Calculated properties

## S_Co at the Si-terminated CoSi2(111)/Ti(0001) coincidence interface, Co-site substitution 1.6 Å from the interfacial plane, one impurity atom per 0.86 nm², supercell of 7:12 surface unit cells, 10.9° in-plane rotation, -2.2% and -2.2% strain applied to Ti
DFT (r2SCAN) results
remark: not checked against measurements; an idealized interface, with no sites tried inside the Ti; the partner has distorted; a lower, rearranged form isn't counted; may depend strongly on the coverage; the host has moments that may be an artifact; the interface was relaxed in a higher electronic state
E_seg vs. substitutional solute in bulk CoSi2 (E_seg < 0: segregation favored): 0.06 eV

## initially bare anatase TiO2(001), after adsorbing 1.6 HF per nm², removal of one surface atom as H2O(g), 1.28 nm² cell
rev-vdW-DF2//r²SCAN+rVV10 results
remark: not checked against measurements; a rebuilt layer, which a real surface needn't reach; an upper bound; the starting surface has a lower form
ΔE_rem (minimum over sites found, any ligands supplied by the surface): 2.62 eV

## wurtzite AlN, Hf_Al-Ti_Al pair, charge +1, spin 1/2, about Cs symmetry, nucleus: Hf with 5 N at 2.01 to 2.90 Å, part of the defect, 3.15 Å from the atom with the most spin
DD-PBE0 on HSE06 geometries results
remark: hardly checked against measurements for such a metal; the isotropic part lacks core polarization
¹⁷⁷Hf Fermi contact hyperfine interaction: -4.53 MHz
¹⁷⁷Hf dipolar HFC A_dip (A∥ = A_iso + 2A_dip): 1.59 MHz

## a single Zn adatom on α-quartz SiO2(0001) with 9.7 geminal silanols per nm²
DFT-PBEsol results
remark: the same calculation in r2SCAN+rVV10 missed its lab check on metal adatoms; the adatom is only metastable, as it can react with the surface
adatom adsorption energy E_ads (gas-phase atom as zero, negative if bound): -0.042 eV

## amorphous In-Ga-Zn-O (In:Ga:Zn = 1:2:1), Ga atom (neighbours O at 1.84, 1.85 and 1.87 Å; nearest metal Zn at 2.69 Å; 1.87 Å from the defect) with the most spin in its sphere at an O vacancy holding one H (charge 0; as H on metal; the missing O was bonded to 2 Ga and 1 Zn; nearest metals Zn at 1.7 Å, Ga at 1.9 Å, Ga at 1.9 Å, Ga at 3.1 Å and Zn at 3.3 Å)
LAK on r²SCAN geometries results
remark: a learned potential made the glass; it may ionize in a larger cell; this form is never the stable one in HSE06
s-projected atomic spin population (PAW sphere): 0.114 electrons
atomic p spin population (PAW sphere): 0.096 electrons
spin-up minus spin-down d occupation in the atom's PAW sphere: 0.006 electrons

## ordered In0.5Al0.5P in P-4m2, no. 115, point defect Y_In, growth conditions chosen to minimise the dopant's formation energy, chemical potentials of -3.71 eV (Y) and -0.71 eV (In) referenced to the elements
r²SCAN with HSE06 band edges results
remark: not checked against measurements
formation energy at the VBM for charge state 0: 1.88 eV
ΔHf (EF = E_VBM + Eg/2): 1.88 eV

## Si3Ge (P-4m2) with Bi on 1.04% of the Si sites (3.8×10²⁰ cm⁻³), ordered alloy, periodic array of neutral dopants, site beside 2 Si and 2 Ge, at the undoped r2SCAN lattice, site symmetry mm2, no spin-orbit coupling
TASK on r²SCAN geometries results
remark: not checked against measurements; another form is close in energy, and other methods may prefer it
Fermi energy measured from the bottom of the conduction band for rigid filling of the undoped host bands with as many electrons: 0.347 eV
density of states at EF with the host bands unperturbed and EF shifted to give the same electron concentration: 2.8e+21 per eV per cm³

## Ge at an W site in a-Ru46W28N26, mean across local environments, one per site
DFT (r2SCAN) results
remark: not checked against measurements; a learned potential made the glass; only 2 sites gave a value
ΔE_sub, reference: bulk Ge, bulk W: 1.32 eV

## an extra Na atom in amorphous Ru72B28, relaxed from the largest voids, mean over sites
RPBE on r²SCAN geometries results
remark: not checked against measurements; a learned potential made the glass; other atoms move most in some hops
E_sol(TS) of the lowest-barrier hop, ref. bulk Na: 4.41 eV

## alpha-Al2O3 in R-3c, Zn on Al's site next to Zr on Al's site, charge -1, spin 1/2, about C1 symmetry, nucleus: Al with 6 O at 1.85 to 2.01 Å, 3.52 Å from the atom with the most spin
hybrid DFT (HSE06) results
remark: the isotropic part lacks core polarization
isotropic component of the aluminum-27 hyperfine interaction: 23.3 MHz
²⁷Al anisotropic hyperfine constant b (A∥ = a + 2b): 1.33 MHz

## Mo(CH2CHCH2)Cp(CO)2 adsorbed on Mo(321) precovered with 6.6 CO per nm², periodic surface cell of 1.67 square nanometres
optB88-vdW//rev-vdW-DF2 results
remark: the same calculation in rev-vdW-DF2 missed its lab check on clean surfaces; an adsorbate's ring lies on the surface, and has nearly left its metal
energy of adsorption (negative = exothermic): -3.54 eV

## C in Fd-3m, Cl on C's site, net spin 3 μB at charge 0 and 2 μB at charge -1
r²SCAN + one-dimensional multiphonon theory with HSE06 coupling results
remark: the spin is unsure; from an extrapolated curve; such values missed their lab check badly, and real capture can be far faster
electron capture cross section by direct multiphonon emission at 300 K for the defect in charge state 0: 6.5e-17 cm²

## 4H-SiC in P63mc, no. 186, N_C-V_Si pair, hk configuration, C(h) and Si(k) sites, total magnetic moment 1 μ_B for q = -2 and 0 μ_B for q = -3
DFT (r2SCAN) results
remark: such values missed their lab check
Franck–Condon shift dFC in charge state -2, from the geometry of charge state -3: 0.30 eV
HR factor, q = -2, starting at the q = -3 geometry: 4.1
effective vibrational energy ħΩ of the charge -2 state along the -2/-3 configuration coordinate: 64 meV
Franck–Condon shift dFC in charge state -3, from the geometry of charge state -2: 0.35 eV
HR factor, q = -3, starting at the q = -2 geometry: 4.5
effective vibrational energy ħΩ of the charge -3 state along the -2/-3 configuration coordinate: 70 meV

## a-In-Ga-O (cation ratio In:Ga = 1:1), In atom (neighbours O at 2.03, 2.08, 2.22 and 2.22 Å; H at 1.82 Å; nearest metal Ga at 2.92 Å; 1.82 Å from the defect) at an O vacancy holding one H (charge +1; as H on metal; the missing O was bonded to 3 In and 1 Ga; nearest metals In at 2.0 Å, In at 2.1 Å, Ga at 2.4 Å, In at 2.6 Å and In at 3.8 Å)
LAK ΔSCF on r²SCAN geometries results
remark: not checked against measurements; a learned potential made the glass; without the cell's charged background, about 0.2 eV higher per unit of positive charge
In 3d XPS binding energy shift vs. the mean over In atoms in the defect-free film: 0.30 eV

## bare (100)-oriented copper surface, ordered monolayer of the carboxylic acid C13H10O2 (R-COOH → RCOO* + ½ H2, R = biphenyl-4-yl), packing density 3.94 molecules/nm², 2 per supercell
r²SCAN+rVV10 on rev-vdW-DF2 geometries results
remark: this kind of calculation missed its lab check; such changes were mostly too negative
coating-induced work function change: -1.48 eV

## monoclinic HfO2 in P21/c, Mg on Hf's site next to Si on Hf's site, in its lowest form at each charge
DD-r²SCAN results
remark: not checked against measurements
trace of the relaxation volume tensor for q = -2, EF at the VBM: 2.8 Å³
V_rel (q = -2, EF = CBM): 0.3 Å³
dΔE_f/dε for (001) in-plane biaxial strain (positive in tension), q = -2, εF = 0 at the VBM: 155 meV/%
rate of change of formation energy with axial tensile strain, stress applied along [100] only, charge -2, electron chemical potential at the valence band maximum: -28 meV/%

## quartz-type GeO2, point defect S_O, net spin moment: 0 μB for charge +2, 1 μB for charge +1, metastable defect configuration for charge +2
DD-r²SCAN results
remark: the same atoms are lower as another defect; a lower electronic state was found; one vibration describes it poorly; such barriers missed their lab check, and real ones can be far lower
hole capture barrier Eb (classical, CCD, initial charge state q = +1): 0.32 eV
Marcus hole-capture barrier, q = +1: 0.11 eV

## gaseous YCl2(OMe), name: dichloro(methoxo)yttrium
binary-encounter-Bethe (BEB) theory on G0W0 levels//ωB97X-D3(BJ) results
remark: not checked against measurements
peak total electron-impact ionisation cross-section: 16.2 Å²
electron energy at the peak of the ionisation cross section: 72 eV

## β-Si3N4(0001) functionalized with NH2 at 6.0/nm² and NH at 6.0/nm², gain peak (mostly the N-H stretch of hydrogen-bonded NH2 bonded to Si; the lower in wavenumber of 2 such) in the infrared difference spectrum (after less before, reacting groups only, field normal to the surface, 20 cm-1 line width) of the step N-Hf(NH2)(NMe2)2* + NH3 → N-Hf(NH2)2(NMe2)* + HNMe2 (earlier: Hf(NMe2)4 binds at N-H and loses NMe2 as HNMe2, then NH3 replaces the grafted group's NMe2 with NH2, releasing HNMe2), slab model with a cell area of 1.5 nm²
r²SCAN+rVV10 results
remark: not checked against measurements; the product may have lower forms
height-matched single-line IR intensity gained per simulation cell: 55 km/mol

## bare Rh(111), ordered monolayer of the phosphonic acid C8H19O3P (R-PO(OH)2 → RPO3* + H2, R = octyl), 3.22 molecules per nm², 1 per cell
rev-vdW-DF2 results
remark: this kind of calculation missed its lab check; such tilts were far too large
chain tilt angle from the surface normal: 51 deg

## 6-cation-layer (100) free-standing slab of ZnO in the body-centred tetragonal (P42/mnm) phase, indices based on a 5.5 × 5.5 × 3.3 Å unit cell, 2×1 supercell, coverage of 2 H2O per 36 Å² on each side
one-shot HSE06 on r²SCAN+rVV10 orbitals and geometries results
remark: not checked against measurements; sensitive to the arrangement of H
ionization energy shift with respect to the bare film (referenced to the bulk band edge, average of both faces): -0.43 eV

## IrF6 adsorbed on O-precovered Ir(211) with 7.3 O atoms per nm², periodic surface cell of 1.09 square nanometres
rev-vdW-DF2 results
remark: the layer rearranges into a higher form than its reference, and a lower one may exist
shortest adsorbate-to-substrate F–Ir bond distance: 2.15 Å
r_max(Ir–F), adsorbate-internal bonds: 2.02 Å

## cleavage of NH2* into NH* and H* on the Al/Cu-terminated (101) surface of θ-phase CuAl2
rev-vdW-DF2 results
remark: not checked against measurements
reaction energy relative to isolated adsorbed species, without coadsorbate interactions: 0.02 eV

## initially bare GaAs(110), after adsorbing 2.2 HBr per nm², 1.35 nm² cell
r²SCAN+rVV10 results
remark: from a provisional projection
mean ICOHP of the intact Ga–As back bonds before modification, for surface Ga bonded to 1 Br of the added atoms: -5.45 eV
final-state average ICOHP of the unbroken back bonds to As of surface Ga atoms having 1 added Br neighbors: -4.87 eV

## O2 on clean GaSb(110), molecular adsorption, coverage 0.63 nm⁻²
RPBE-D3//r²SCAN+rVV10 results
remark: the same calculation in r2SCAN+rVV10 missed its lab check; a bond of the surface opens
adsorption energy, defined as E(adsorbate/surface) − E(surface) − E(free adsorbate): -1.23 eV

## Ta2N in P-31m, no. 162, Be diffusion via vacancies, Ta sublattice, paired with V_Ta, rich limits at the elemental references or the onset of spontaneous vacancy formation, other compounds not considered
optB86b-vdW on r²SCAN geometries results
remark: the same calculation in r2SCAN missed its lab check; diffusion in real samples may be far faster
activation energy of diffusion with equilibrium vacancies, Ta-rich: 5.46 eV
activation energy of diffusion with equilibrium vacancies, N-rich: 3.92 eV

## one Y atom on a free-standing h-BN sheet, one layer thick, with a 21.8° grain boundary built from 5-7 dislocation cores with N-N bonds
HSE06+rVV10 on r²SCAN+rVV10 geometries results
remark: the same calculation in r2SCAN+rVV10 missed its lab check
−ΔE_ads at the most stable site, relative to the free atom: 3.50 eV
most favourable site energy, adatom on the perfect sheet taken as zero: -2.98 eV

## Al(Me-amd) adsorbed on Al-terminated Ni2Al3(10-11), Me-amd: N,N'-dimethylacetamidinate
rev-vdW-DF2 results
shortest Al_ads–Al_surf distance: 2.56 Å
shortest adsorbate-to-substrate N–Al bond distance: 1.95 Å
shortest adsorbate-to-substrate C–Al bond distance: 2.13 Å
internal Al-N bond length of the adsorbate: 2.03 Å
r_max(C–N), adsorbate-internal bonds: 1.52 Å
C–C bond distance in the adsorbate: 1.53 Å

## Ti2AlC in P63/mmc, Ni migration by the interstitial mechanism
PBEsol on r²SCAN geometries results
remark: not checked against measurements
migration barrier within the (001) plane: 0.69 eV
upper bound on the migration barrier for three-dimensional diffusion: 5.76 eV
dissolution energy of Ni at the rate-limiting saddle point (reference: bulk nickel): 0.68 eV

## Nb(110) + 4.3 F/nm² (adsorbed on the bare surface), reaction F(g) → F(surface), in-plane supercell area: 0.92 nm2
rev-vdW-DF2//r²SCAN+rVV10 results
remark: r2SCAN+rVV10 missed its lab check
mean differential reaction energy over the range from zero to this coverage: -5.94 eV

## AlAs in F-43m, no. 216, vacant Al site at the Al-core 30° Shockley partial dislocation, Burgers vector 1/6⟨112⟩, line along ⟨110⟩, glide plane (111), core structure: glide set, with its core atoms paired along the line, one defect per 16.1 Å of line
DFT (r2SCAN) results
remark: not checked against measurements; includes the potential of a charged line, which depends on the cell
core-site defect level (+1/-1) above bulk Ev: 1.10 eV

## ZrC in Fm-3m, Co migration by the vacancy mechanism, on Zr's site, paired with a vacancy of Zr
RPBE on r²SCAN geometries results
remark: the same calculation in r2SCAN missed its lab check; a lower path may be missing
extrinsic diffusion activation energy (fixed vacancy concentration): 1.82 eV